DFT results

* N2H4* → 2 NH2* on Cp-precovered Rh(211) (1.7 Cp/nm²), 1.78 nm² surface supercell: optB88-vdW//rev-vdW-DF2 (remark: not checked against measurements; the search may have missed a lower arrangement of the layer) energy change of the surface reaction, each species adsorbed on its own -2.27 eV